{"formula": "W2N", "sg": "P63/mmc", "xc": "r²SCAN", "absorption of a small sphere in water (400 to 700 nm) [μm²/μm³]": 11, "absorption of a small sphere in water (700 to 1350 nm) [μm²/μm³]": 6.6}
{"formula": "rhombohedral sodium thallium cobalt fluoride (Na3Tl3CoF8)", "sg": "R-3m, rhombohedral", "xc": "r²SCAN+U", "magnetisation [T]": 0.14}
{"formula": "HfZr3Ru4", "sg": "R-3m", "xc": "r²SCAN", "wavelength (dip in reflectance) [nm]": 460, "reflectance (dip in reflectance) [%]": 47}
{"formula": "orthorhombic potassium lead bromide (K2PbBr4)", "sg": "Cmmm, orthorhombic", "xc": "r²SCAN+rVV10", "electron mass (along c) [m_e]": 0.31, "electron mass (along a) [m_e]": 2.7, "electron mass (along b) [m_e]": 5.0}
{"formula": "rhombohedral UHTeI", "sg": "R3m, rhombohedral", "xc": "r²SCAN+rVV10", "sizes of spin moments (with spin-orbit coupling, U) [μB]": 1.67, "sizes of spin moments (with spin-orbit coupling, Te) [μB]": 0.14}
{"formula": "K2Ac2Hf3O10", "sg": "I4/mmm", "xc": "r²SCAN", "r2SCAN gap without the coupling [eV]": 4.30}
{"formula": "monoclinic yttrium manganese palladium oxide (Y2MnPdO6)", "sg": "P2_1/c, monoclinic", "xc": "r²SCAN+U", "elastic constant (C11) [GPa]": 269, "elastic constant (C12) [GPa]": 161, "elastic constant (C13) [GPa]": 119, "elastic constant (C22) [GPa]": 321, "elastic constant (C23) [GPa]": 142, "elastic constant (C33) [GPa]": 267}
{"formula": "ZrRuRh2B", "sg": "P4/mmm", "xc": "r²SCAN", "elastic constant (C11) [GPa]": 461, "elastic constant (C12) [GPa]": 126, "elastic constant (C13) [GPa]": 136, "elastic constant (C33) [GPa]": 456, "elastic constant (C44) [GPa]": 109, "elastic constant (C66) [GPa]": 76.2}
{"formula": "orthorhombic strontium calcium copper silicide (SrCaCuSi3)", "sg": "Fmmm, orthorhombic", "xc": "r²SCAN", "mean Bader basin volume (Sr) [Å³]": 18.6, "mean Bader basin volume (Ca) [Å³]": 14.6, "mean Bader basin volume (Cu) [Å³]": 20.2, "mean Bader basin volume (Si) [Å³]": 25.1}
{"formula": "monoclinic thallium lanthanum samarium telluride (Tl3LaSm2Te6)", "sg": "C2/m, monoclinic", "xc": "r²SCAN+rVV10 shifted to the HSE06 gap", "refractive index at long wavelengths": 2.94, "electronic permittivity": 8.67, "refractive index at 589 nm": 3.40, "birefringence at long wavelengths": 0.025, "birefringence at 589 nm": 0.016, "onset of direct absorption at 1 per μm [eV]": 2.35}
{"formula": "PdAg", "sg": "P-6m2", "xc": "r²SCAN", "nearest neighbours (Ag–Ag) [Å]": 2.82, "nearest neighbours (Pd–Pd) [Å]": 2.82}
{"formula": "orthorhombic InSnBr2Cl", "sg": "Imm2, orthorhombic", "xc": "r²SCAN+rVV10", "mean Bader charge (In) [e]": 0.90, "mean Bader charge (Sn) [e]": 1.01, "mean Bader charge (Br) [e]": -0.62, "mean Bader charge (Cl) [e]": -0.67}